Calculated properties

Calculations on the band of the Si-O stretch of OH bonded to Si (mixed with the motion of the slab's own bonds; the higher in wavenumber of 2 such; one mode per cell) at the reacting site after the step O-H* + MoOCl4 → O-MoOCl3* + HCl on α-cristobalite SiO2(101) with 4.9 single silanols per nm² (1.6 nm² cell) with GGA-PBEsol (remark: not checked against measurements; the product may have lower forms; rough, from few k-points) yield an infrared intensity (per cell, summed over both in-plane directions) of 88 km/mol.

Calculations on the band of the bend of SiH bonded to Si (mixed with the bend of SiH bonded to three Si; one mode per cell) at the reacting site after the step SiH3* → SiH* + H2(g) (at two bonded surface atoms (Si-SiH3 and Si-H)) on (110)-oriented silicon with hydrogen surface termination outside the reaction site (1.3 nm² surface cell) with r2SCAN+rVV10 (remark: not checked against measurements; this method's intensities are noisy on Si and Ge, and weak ones by twofold or more; the product may have lower forms) yield an infrared intensity (per cell, field normal to the surface) of 0.3 km/mol.

Calculations on the band of the scissor of CH2 bonded to two C (one mode per cell) at the reacting site after the step N-H* + Si(nPr)Cl3 → N-Si(nPr)Cl2* + HCl on NH2/NH-terminated β-Si3N4(0001) (6.0 NH2 nm⁻², 6.0 NH nm⁻²) (1.5 nm² surface cell) with GGA-PBEsol (remark: not checked against measurements; the product may have lower forms; rough, from few k-points) yield an infrared intensity (per cell, summed over both in-plane directions) of 6.9 km/mol.